Computed values

HSE predicts that Zr2N2Se [P63/mmc] has a theoretical smallest direct gap of 2.480 eV.
HSE03+SOC predicts that TaWCr2 [Fm-3m] has a density of states within about 0.2 eV of the Fermi level of 0.444 states/eV per atom and a mean Fermi velocity of 5.412 10⁵ m/s.
r²SCAN predicts that silver antimony telluride [P-3m1] has a lattice constant a of 4.294 Å and a lattice constant c of 21.24 Å.
GGA-PBEsol gives Nb3MoCo8 [Cm] a density of states within about 0.4 eV of the Fermi level of 1.507 states/eV per atom.
PBEsol+DMFT gives Ga substituting for Si in TbFe2Si2 [I4/mmm] (1 in 10) (remark: not the ground state) a largest lasting moment of a d shell in the paramagnet of 0.548 μB and a largest instantaneous moment of a d shell of 1.779 μB.
GGA-PBEsol predicts that As on the Se site (As_Se) in SrLaAgSSe2 [Cmcm] (on 1 of 12 sublattice sites) (remark: doubtful) has a net spin moment of the cell of 0.333 μB and a largest spin moment on one atom of 0.108 μB.
SevenNet-0 (machine-learned potential) gives SrSn2Se3 [P-3m1] an elastic constant C44 of 30.94 GPa, a Poisson's ratio (Hill average) of 0.310, a longitudinal speed of sound in a polycrystal of 3.603 km/s, a transverse speed of sound in a polycrystal of 1.890 km/s and an elastic Debye temperature of 204.4 K.
PET-OMAD-S (machine-learned potential) gives a (1 0 0) slab of Cu2InGaSe2Te2 [C2] (11.8 Å thick film) a surface energy of 0.5 J/m2.
HSE gives lithium orthothiophosphate [Pmn21] a theoretical widest gap near the Fermi level of 3.930 eV and a theoretical gap between filled and empty levels of 3.930 eV.
HSEsol gives a nanosheet of ZrSe2Br2 [P-1] (N = 2 layers) an ionization energy of 6.4 eV.
r²SCAN predicts that the (010) surface of LaBiO2Se [P21/m] (8.1 Å film) has an ionization energy of 4.4 eV.
r²SCAN gives a (0 0 1) slab of Ta2W [Cmcm] (9.2 Å thick film) a work function of 4.9 eV.
GGA-PBEsol predicts that a neutral Ni vacancy in MgNi2In [P4/mmm] (32-atom cell, from the pure elements) has a formation energy of 0.2 eV.
MEAM (force field) gives a (1 1 0) slab of TiNi4 [I4/m] (7.9 Å thick film) a surface energy of 2.1 J/m2.
GGA-PBEsol predicts that Pt6In8Si [R-3] has a volume of 19 Å³/atom.
GGA-PBEsol predicts that a neutral Rh vacancy (V_Rh) in FeRhNi2 [I4/mmm] (36 atoms per supercell, pure elements as reference) has a formation energy of 1.6 eV.
GGA-PBEsol gives a (0 1 0) slab of AuAg4Sn [Amm2] (9.2 Å thick film) a work function of 4.4 eV.
rVV10 predicts that a sheet of NiPSe3 [C2/m] (1 layer) (remark: not the ground state) has a net magnetic moment of 0.4 μB/atom.
HSE predicts that Pd on the Ta site (Pd_Ta) (6-fold site) in Ta4AlC3 MAX phase (12.5% Pd substitution) has a density of states within about 0.4 eV of the Fermi level of 0.218 states/eV per atom.
r²SCAN predicts that Au on the Ag site (Au_Ag) in Ba4MgAg2 [P63/mmc] (on 1 of 12 sublattice sites) has a density of states within about 0.4 eV of the Fermi level of 0.908 states/eV per atom.
PBEsol+SOC predicts that a (10-10)-oriented slab of La6GaSn2 (slab thickness of about 7 Å, indexed in the ordered cell, La atoms nearest the surface replaced with Ce) has a work function of 3.0 eV.
GGA-PBEsol predicts that a (10-10) film of Ca2Au6Sb (about 11 Å thick (on the ordered crystal's own axes), with Pt for the outermost Au) has a mean distance to the nearest neighbour of 2.714 Å, a height between the outermost atoms of 8.679 Å and a distance from a replaced site to the nearest atom of the rest of the film of 2.554 Å.
GGA-PBEsol predicts that a (10-10) slab of ScRu3Sn2 [P-3m1] (11.7 Å thick film) has a work function of 4.1 eV.
r²SCAN predicts that PdRh3Ni4As2P2 [I4mm] has a longitudinal speed of sound in a polycrystal of 5.611 km/s, a transverse speed of sound in a polycrystal of 2.679 km/s and an elastic Debye temperature of 384.7 K.